First-principles data

[HSE06] ordered In0.75Al0.25P0.5Sb0.5 [Amm2, No. 38]: ΔE_f = -0.27 eV per atom
[r²SCAN] Co2AlSi2 [P-3m1, No. 164]: ΔE_f = -0.47 eV per atom
[PBEsol] K2Li3Br5 [C2/m]: ΔE_f = -1.73 eV per atom
[HSE06] MoRu2Ni2 [I4mm] (remark: doubtful: it includes the strain energy of another functional's geometry): ΔE_f = 0.28 eV per atom
[PBEsol] BaPt2AsSb [P21/m, No. 11]: ΔE_f = -0.84 eV per atom
[MACE-MPA-0 (machine-learned potential)] ordered PuSe0.75S0.25 [Pm-3m, No. 221]: ΔE_f = -1.70 eV per atom
[r2SCAN+SOC] Au3Cu7 [C2/m, No. 12] (remark: doubtful: it includes the strain energy of another functional's geometry): ΔE_f = -0.05 eV per atom
[r²SCAN] ordered Ga0.75Al0.25Sb0.5As0.5 [Amm2, No. 38]: ΔE_f = -0.33 eV per atom
[r2SCAN+D4] ordered In0.75Ga0.25Se0.75S0.25 [Pm, No. 6]: ΔE_f = -0.68 eV per atom
[r²SCAN] Hf2Fe2Cu [C2/c, No. 15]: ΔE_f = 0.11 eV per atom
[r²SCAN] MgYRh2SnSi [C2/m, No. 12]: ΔE_f = -0.84 eV per atom
[r²SCAN] BaIn2O4 [P21/m, No. 11]: ΔE_f = -2.20 eV per atom
[r2SCAN+rVV10] Sc4AgZn [P4/mmm]: ΔE_f = -0.20 eV per atom
[PBEsol] BaMg2P2O8 [P-3, No. 147]: ΔE_f = -2.77 eV per atom
[PBEsol] Ba4Mg4As3PO2 [Amm2, No. 38]: ΔE_f = -1.46 eV per atom
[LDA] Ti2Fe3As2 [R3m, No. 160]: ΔE_f = -0.70 eV per atom
[vdW-DF-cx] ScPdAg [Cmcm, No. 63]: ΔE_f = -0.64 eV per atom
[PET-MAD-S 1.6 (machine-learned potential)] ordered SbGaS0.5Te0.5Se2 [Cm, No. 8] (remark: doubtful: it includes the strain energy of another functional's geometry): ΔE_f = -0.36 eV per atom
[LDA] NiAg2Cu4 [Cm] (remark: doubtful: it includes the strain energy of another functional's geometry): ΔE_f = 0.12 eV per atom
[r2SCAN+D3(BJ)-ATM] Sr2Pd2Zn3 [C2/m, No. 12]: ΔE_f = -0.52 eV per atom
[PBEsol] Pb2Cl5F [I4mm, No. 107]: ΔE_f = -1.02 eV per atom
[rVV10] ZrS2 [R-3m]: ΔE_f = -1.70 eV per atom; vs measured: ZrS2 (α, P-3m1): formation enthalpy -577.39 kJ/mol (298 K)
[PET-OMAD-S (machine-learned potential)] Sc2SiSe [R-3m]: ΔE_f = -1.23 eV per atom
[PET-OMAD-S (machine-learned potential)] RhZn2Ga [P21/m]: ΔE_f = -0.39 eV per atom
[PBEsol] Hf5MoN6 [P-62m, No. 189]: ΔE_f = -1.61 eV per atom
[SevenNet-0 (machine-learned potential)] MgCdS2 [Cm]: ΔE_f = -1.03 eV per atom
[r2SCAN+SOC] BaLa2Pt [R-3m]: ΔE_f = -0.58 eV per atom
[mBEEF] Mo2W2PdPt7 [Pmm2, No. 25] (remark: doubtful: it includes the strain energy of another functional's geometry): ΔE_f = -0.37 eV per atom
[LAK] ordered HfTi2Si0.5Ge0.5O8 [Immm, No. 71] (remark: doubtful: it includes the strain energy of another functional's geometry): ΔE_f = -3.23 eV per atom
[r²SCAN] BaSrAu4Al2Sn2 [Imma]: ΔE_f = -0.66 eV per atom
[SG4] ZrRh8Sb2 [Immm, No. 71] (remark: doubtful: it includes the strain energy of another functional's geometry): ΔE_f = -0.38 eV per atom
[PBEsol] Cr2Ag2SbS6 [C2/m, No. 12]: ΔE_f = -0.41 eV per atom